DFT results

| Compound | Case | Theory | Remark | Ir 4f7/2 BE (vs. EF, one-point calibration to experiment) [eV] | Ir 4f7/2 BE shift from the substrate signal [eV] | Initial-state contribution to the Ir 4f7/2 core-level shift relative to the substrate peak [eV] | Ir 4f7/2 core-level shift from the substrate line (final-state part only) [eV] |
|---|---|---|---|---|---|---|---|
| clean Ir(111) | surface Ir atom (bonded to 9 Ir, and to Ti of the adsorbate; 0.1 Å above the adsorbate-free surface's top heavy atom) beside the adsorbed product of the step TiCl4 → TiCl3* + Cl*, surface coverage 0.98 nm⁻² | r²SCAN ΔSCF on r²SCAN+rVV10 geometries | its lab check passed, but had no case like this; the product may have lower forms | 60.56 | -0.25 | -0.46 | 0.21 |